First-principles data

TbFe(CN)6·4H2O (Cmcm)
functional: r2SCAN+rVV10
mean Bader basin volume (Tb): 13.6 Å³
mean Bader basin volume (Fe): 7.7 Å³
mean Bader basin volume (C): 10.8 Å³
mean Bader basin volume (O): 19.1 Å³
mean Bader basin volume (N): 19.9 Å³
mean Bader basin volume (H): 2.1 Å³